Simulation summary

When Ce-substituted Pca2₁ HfO$_{2}$, 12.5% of cation sites (single-domain (001) epitaxial film at -2% in-plane biaxial strain, single Hf$_{28}$Ce$_{4}$O$_{64}$ SQS, 1 ∥ long axis, 3 ∥ polarization defined relative to the fluorite phase) is calculated with DFT (LDA) (remark: not checked against measurements), the piezoelectric constant d33,f of a clamped film (along its normal) is -2.26 pm/V. When polar orthorhombic (Pca21) ZrO$_{2}$ with Y on 12.5% of the cation sites and compensating vacancies on 3.12% of the O sites (single-domain (001) epitaxial film at 0% in-plane biaxial strain, single Zr$_{28}$Y$_{4}$O$_{62}$ SQS, 1 ∥ long axis, 3 ∥ polarization defined relative to the fluorite phase) is calculated with DFT-r2SCAN (remark: not checked against measurements; a more distorted form of the stress-free polar phase is lower), the piezoelectric constant d33,f of a clamped film (along its normal) is -2.25 pm/V. We ran DFT (LDA) on Sn-substituted Pca2₁ Hf$_{0.5}$Zr$_{0.5}$O$_{2}$, 6.25% of cation sites (single-domain (111) epitaxial film at +2% in-plane biaxial strain, single Hf$_{15}$Zr$_{15}$Sn$_{2}$O$_{64}$ SQS, 1 ∥ long axis, 3 ∥ polarization defined relative to the fluorite phase) (remark: not checked against measurements) and found that its piezoelectric constant d33,f of a clamped film (along its normal) is -1.16 pm/V. When wurtzite-type ZnO with cadmium substituted on 8.33% of the cation sites ((0001) film, biaxial strain ε = -3%, one Zn$_{44}$Cd$_{4}$O$_{48}$ quasirandom cell, no domain walls) is calculated with DFT (LDA) (remark: the same calculation in r2SCAN+rVV10 missed its lab check; the gap is narrow, which makes responses unsure), the piezoelectric constant d33,f of a clamped film (along its normal) is 3.56 pm/V. We ran r²SCAN+rVV10 on polar orthorhombic (Pca21) Hf0.5Zr0.5O2 with La on 12.5% of the cation sites and Mo on 6.25% of the cation sites (stress-free, one quasi-random Hf13Zr13La4Mo2O64 cell, single domain, axis 1 the long one and 3 along the polarization as counted from fluorite) (remark: not checked against measurements) and found that its piezoelectric constant d33,f of a clamped film (along c) is -6.04 pm/V. We ran DFT-HSE06 on the polar Pca2₁ phase of ZrO$_{2}$ with 6.25 cat.% Ge and 6.25 cat.% Ti (fully relaxed, one Zr$_{28}$Ge$_{2}$Ti$_{2}$O$_{64}$ special quasirandom structure (SQS), single-domain, x_1 along the long axis and x_3 along P, with P referenced to fluorite) (remark: not checked against measurements; the polar phase is strongly distorted) and found that its piezoelectric constant d33,f of a clamped film (along c) is -6.29 pm/V.